WIr2 (C2/m) by BEEF-vdW => N(E) within ~0.2 eV of EF 0.882 states/eV per atom
Cd₃Sn₂CaO₆ (P4mm) by LDA => formation enthalpy -1.47 eV per atom